| crystal | case | theory | remark | average Mg nearest-neighbor distance [Å] | displacement of the Mg atom from its ideal lattice site [Å] | average nearest-neighbor distance of the replaced atom in the undoped crystal [Å] |
|---|---|---|---|---|---|---|
| F-43m AlP containing 3.8×10²⁰ cm⁻³ of Mg_Al defects (1.56% of Al sites) | ordered neutral dopants, r2SCAN lattice parameters of the pristine host, site symmetry -43m | r2SCAN meta-GGA | not checked against measurements | 2.487 | 0.00 | 2.372 |